Computed values

crystal; space group; system; functional; remark; result
GeSb₄S₇; P2₁/m, No. 11; -; HSE; -; "ion-clamped dielectric constant 10.3; refractive index n 3.21; birefringence magnitude 0.843; reflectivity below the band gap 0.276; electronic polarizability 52.7 Å³ per formula unit"
germanium(IV) sulfate; R3, No. 146; -; r²SCAN; -; "electron–LO-phonon coupling constant αe 2.66; electron polaron binding energy 191 meV; effective mass of the electron polaron 1.1 m₀; hole Fröhlich coupling constant 11.2; average LO phonon energy 69 meV"
NiV(BO₃)₂; P1̄, No. 2; -; r2SCAN+U; without LO-TO splitting; highest optical phonon frequency at Γ 1220 cm^-1
Sr₂InGaS₅; Cmc2₁, No. 36; -; r²SCAN; without LO-TO splitting; highest optical phonon frequency at Γ 399 cm^-1
elpasolite Cs₂NaBiF₆; -; -; r²SCAN; -; "ion-clamped dielectric constant 2.40; phonon contribution to the static permittivity 6.28; refractive index n 1.55; birefringence magnitude 0.000; reflectivity below the band gap 0.047; electronic polarizability 14.6 Å³ per formula unit"
tin(II) oxide; P2₁2₁2₁, No. 19; -; r²SCAN; -; "longitudinal e_max 0.27 C/m2; longitudinal piezoelectric d constant maximised over direction 10.9 pC/N; maximum shear piezoelectric coefficient d 43.6 pC/N; magnitude of dh 0.0 pC/N; longitudinal g_max 92.6 mV m/N; square of the maximum thickness-mode electromechanical coupling factor 1.2 %"
Ge(SO₃)₂; P2₁/c, No. 14; holes in the valence band; HSE06+SOC; The holes are so heavy that they may hop rather than move in bands, which the calculation assumes; "max. power factor/τ (T = 300 K) 15 ×10¹⁰ W/(m K² s); max. power factor/τ (T = 600 K) 19 ×10¹⁰ W/(m K² s); max. power factor/τ (T = 900 K) 20 ×10¹⁰ W/(m K² s)"
1T-HfSe2; P-3m1; at 600 K; r2SCAN+rVV10; -; "median vg (heat carriers, highest-κ direction) 2.0 km s⁻¹; median τph (heat carriers, highest-κ direction) 9.9 ps"